According to WC, GaReSi in P4/nmm (remark: doubtful: it includes the strain energy of another functional's geometry) has a ΔEf of -0.34 eV atom⁻¹. At the MS1 level, MoTiN in P4/nmm (remark: doubtful: it includes the strain energy of another functional's geometry) shows a ΔEf of -1.07 eV atom⁻¹. At the MS1 level, Mo10W3TiTa2 in Pmmm (remark: doubtful: it includes the strain energy of another functional's geometry) shows a ΔEf of -0.11 eV atom⁻¹. According to GGA-PBEsol, InCu4Mn in P63mc has a ΔEf of 0.06 eV atom⁻¹. At the HSE06 hybrid DFT level, In5Zn2Zr4 in P2/m shows a ΔEf of -0.37 eV atom⁻¹. At the PET-OMat-S (machine-learned potential) level, AlPt2Mn in P4/mmm (remark: not the ground state) shows a ΔEf of -0.73 eV atom⁻¹. According to PET-OMAD-S (machine-learned potential), In2Al4P3Sb3 in P3m1 has a ΔEf of -0.21 eV atom⁻¹. According to r2SCAN+SOC, Pt2W2NbSi6 in Cm has a ΔEf of -0.22 eV atom⁻¹.